Calculated properties

At the DFT-PBEsol level, diffusion of the Ir vacancy along the coincidence interface of IrAl(110) with Ta-terminated WC-type TaN(0001) (9:16 heterointerface supercell, azimuthal angle 5.9°, misfit strain of -0.4% and -4.2% accommodated in TaN) (remark: the same calculation in r2SCAN missed its lab check; an idealized interface) shows a segregation energy relative to the same defect in bulk IrAl (negative = favourable) of 0.96 eV.